Computed values

According to rev-vdW-DF2, an ordered monolayer of the thiol C6H5F9S (R-SH → RS* + ½ H2, R = 1H,1H,2H,2H-perfluorohexyl) on unmodified copper (111) (1-molecule cell, 3.04 molecules/nm²) (remark: not checked against measurements) has a work function of the surface without the monolayer of 5.06 eV.